Calculated properties

According to r²SCAN ΔSCF on r²SCAN+rVV10 geometries, a C atom (in C5H13AlO; bonded to 3 H and C; one of 2 alike) of reacted AlMe2(OiPr) (inserted into a surface Si-Si bond) on Si(100)-(2×1), with one H on each dimer atom (coverage 0.85 per nm²) (remark: its lab check passed, but had no case like this; other products may be lower) has a C 1s BE (vs. E_vac of the adsorbate-free surface, one-point calibration to experiment) of 289.92 eV.
According to DFT (r2SCAN), F_i in a-InGaZnO4 (at a site where it rests at charge -1 as a fluoride ion, with F bonded to Ga at 2.02 Å, In at 2.22 Å, Zn at 2.29 Å, Fermi level at the conduction band minimum, against ½F2) (remark: a learned potential made the glass; not checked against measurements; one site in one model) has a formation energy of the defect in the -1 charge state of -2.80 eV.
According to DFT (r2SCAN), the H impurity in the Σ = 7 (0001) twist grain boundary of hcp ruthenium (solute in interstitial positions, 0.75 per nm² of boundary area) has a minimum H-Ru distance of 2.01 angstrom, a q_Bader(H solute) of -0.24 e and an increase in normal expansion over the pure, solute-free grain boundary of 0.01 angstrom.
According to r²SCAN+rVV10, an S atom (in C4H9S; bonded to C, and to 3 Mo of the surface) of reacted BuSH (split into C4H9S (on Mo) and H (on Mo)) on adsorbate-free Mo (110) facet (adsorption density 0.89 nm⁻²) (remark: other products may be lower) has a S–C bond length of 1.86 angstrom, a shortest S–Mo_surf bond distance of 2.41 angstrom, a longest S–Mo(surf) bond length of 2.47 angstrom and a height along the surface normal, measured from the adsorbate-free slab's topmost heavy atom of 1.8 angstrom.